Computed values

DFT (PBEsol) run on Ta-site Al at the (10-11) twin boundary in TaN (WC structure type), area per solute atom of 0.90 nm² (remark: not checked against measurements) finished: segregation energy from a substitutional site in bulk TaN (negative if bound) (most stable site) = -1.01 eV